formula; symmetry; theory; calculated lowest direct band-gap energy E_dir [eV]
Zn3CdMg2O6; R3, no. 146; HSE03; 2.710